{"formula": "antipolar orthorhombic (Pbca) Hf0.5Zr0.5O2 with Y on 6.25% of the cation sites and Ta on 6.25% of the cation sites", "case": "clamped to the polar phase's (001) plane at -2% biaxial strain, in its own lowest orientation, one quasi-random Hf14Zr14Y2Ta2O64 cell", "xc": "r2SCAN+rVV10", "remark": "not checked against measurements", "ΔE vs. polar Pca21 film [meV per formula unit]": -46.4}
{"formula": "P42/nmc tetragonal HfO2, Nd on 6.25% of cation sites, compensating O vacancies on 1.56% of O sites", "case": "lattice-matched to the polar phase's (111) plane under 0% biaxial strain, own minimum-energy orientation, cation disorder from a single Hf30Nd2O63 SQS", "xc": "r²SCAN", "remark": "the same calculation in r2SCAN+rVV10 missed its lab check; the tetragonal cell is distorted, and is tetragonal only on average", "ΔE vs. polar Pca21 film [meV per formula unit]": 32.0}